formula & space group & case & expt. & method & remark & result \\
\hline
hexagonal ordered Pd$_{2}$Ge$_{0.5}$Si$_{0.5}$ & P$\bar{6}$ & - & - & r2SCAN+rVV10 & - & density of states within about 0.4 eV of the Fermi energy 0.208 states/eV per atom \\
trigonal SnCd$_{2}$Se$_{2}$Te & P3m1 & (11$\bar{2}$0) surface plane, 4.2 Å film & - & DFT-PBE & - & VBM depth below vacuum 5.35 eV \\
BAs & Fmm2 & sheet, 1 layer & - & PET-OMAD-S (machine-learned potential) & doubtful: it includes the strain energy of another functional's geometry & enthalpy of formation 0.46 eV per atom \\
tetragonal Cu$_{2}$TlSe$_{2}$ & I4/mmm & (101) surface plane, 7.3 Å film & - & DFT-r2SCAN & - & density of states within about 0.2 eV of the Fermi energy 0.367 states/eV per atom \\
orthorhombic PtPdSi$_{2}$ & Pmn2$_{1}$ & (100) surface plane, 7.1 Å film & - & DFT-PBE & - & E$_{surf}$ 1.38 J m-2 \\
hexagonal zinc telluride & P6$_{3}$mc & (10$\bar{1}$0) surface plane, 3.7 Å film & ZnTe (phase not stated): ionisation energy = 5.76 eV (photothreshold) & PBE+D3(BJ) & - & VBM depth below vacuum 5.23 eV \\
tetragonal ScTaFeCo & P4mm & neutral Sc vacancy (V$_\text{Sc}$), 32-atom cell, from the pure elements & - & SevenNet-l3i5 (machine-learned potential) & - & defect formation enthalpy ΔH$_{f}$ 2.89 eV \\
trigonal Ga$_{2}$AlN$_{3}$ & P3m1 & - & - & DFT-PBEsol & - & length of lattice vector a 3.159 Å; c-axis lattice parameter 15.39 Å \\
orthorhombic HfSnS$_{4}$ & Imma & (110) surface plane, 7.7 Å film & - & PET-MAD-S 1.6 (machine-learned potential) & - & E$_{surf}$ 0.52 J m-2 \\
Nb2W2SSe7 & Pm & - & - & rev-vdW-DF2 & - & computed E$_{g}$ 0.00 eV \\
Ga4AsPSb2 & Pm & S substituting for P, 1 in 4 & - & MACE-MPA-0+D3(BJ) (machine-learned potential) & - & substitutional energy -0.24 eV \\
ordered GaTe$_{0.25}$Se$_{0.25}$S$_{0.5}$ & - & sheet & - & DFT (LDA) & doubtful & E$_{vac}$ − E$_{CBM}$ 4.25 eV \\
ordered WSe$_{0.25}$S$_{1.75}$ & - & neutral S vacancy (V$_\text{S}$) (site 3 of 3) in a sheet, 36-atom cell & - & DFT (LDA) & doubtful & VBM depth below vacuum 5.98 eV \\
hexagonal ZrMoS$_{4}$ & P$\bar{6}$m2 & As dopant on a S site (As$_\text{S}$) (next to 3 Zr), 25% As & - & PBE+D3(BJ) & - & length of lattice vector a 3.236 Å; c-axis lattice parameter 12.77 Å; ⟨d$_{NN}$⟩ (dopant site, 3-fold coordination) 2.876 Å; relative variation of the volume per atom -0.061 % \\
orthorhombic ordered Si$_{0.5}$Sn$_{0.5}$ & Ama2 & (100) surface plane, 8.4 Å film, hydrogen-capped & - & WC & - & E$_{vac}$ − E$_{CBM}$ 3.45 eV \\
monoclinic Pb$_{3}$Cd$_{2}$Te$_{5}$ & C2/m & (100) surface plane, 19.2 Å film & - & DFT-PBEsol & - & E$_{surf}$ 0.37 J m-2 \\
tetragonal ordered Ge$_{0.5}$Si$_{0.5}$O$_{2}$ & I4$_{1}$md & (110) surface plane, 8.6 Å film & - & MACE-MPA-0+D3(BJ) (machine-learned potential) & - & E$_{surf}$ 1.36 J m-2 \\
tetragonal PbSn$_{4}$Se$_{5}$ & I4/mmm & - & - & DFT-PBEsol & - & lowest zone-center optical phonon frequency (negative if imaginary) 27.90 cm-1 \\
orthorhombic antimony sulphoiodide (SbSI) & Pnma & Br dopant on an I site (Br$_\text{I}$), 1 in 8 & undoped SbSI (paraelectric, Pnma): optical gap = 1.95 eV (300 K, optical absorption edge) & PBE+D3(BJ) & - & computed width of the largest electronic gap close to E$_{F}$ 1.551 eV; computed energy separation between the highest filled and lowest empty states 1.551 eV \\
orthorhombic AgBiO$_{2}$ & Pmc2$_{1}$ & - & - & DFT-PBE & - & hole effective mass m$_{h}$* harmonically averaged over directions 0.821 mₑ; shear modulus (VRH average) 12.46 GPa; E$_{Hill}$ 34.20 GPa; VRH Poisson's ratio 0.372; polycrystalline longitudinal elastic wave velocity v$_{l}$ 2.667 km/s \\
orthorhombic Hg$_{2}$ZnTe$_{3}$ & Imm2 & - & - & revPBE+D3(BJ) & - & computed E$_{g}$ 0.00 eV \\
tetragonal CrMnTe$_{2}$ & P4/mmm & (110) surface plane, 11.5 Å film & - & DFT (LDA) & - & WF 4.44 eV \\
monoclinic germanium monophosphide & C2/m & sheet, 1 layer & - & PBE0@PBE & - & E$_{vac}$ − E$_{CBM}$ 3.30 eV \\
C40 vanadium disilicide & P6$_{2}$22 & (0001) surface plane, 10.6 Å film & - & DFT-PBE & - & density of states within about 0.2 eV of the Fermi energy 0.609 states/eV per atom; spin polarization near the Fermi level -6.27 %; maximum atom-resolved spin moment 1.038 Bohr magnetons \\